DFT results

| compound | symmetry | case | theory | result |
|---|---|---|---|---|
| TiSn2S3Se3 | P3m1 | Bi substituting for Sn (site 2 of 2), 1 in 8 | PBE+D3(BJ) | ΔE$_{sub}$ 1.22 eV |
| O3-type NaCoO$_{2}$ | - | (11$\bar{2}$0) facet, 5.8 Å thick film | DFT-PBEsol | vacuum work function 3.39 eV |
| α-quartz GeO$_{2}$ | - | neutral vacancy on the germanium sublattice ($\mathrm{V_{Ge}}$), 27-atom host supercell | DFT-PBEsol | net spin magnetic moment per cell 4 Bohr magnetons |
| NbSi$_{2}$C$_{3}$ | P3m1 | neutral native niobium interstitial ($\mathrm{Nb_{i}}$), 24-atom host supercell | DFT (r2SCAN) | largest host-atom relaxation distance 0.961 Å |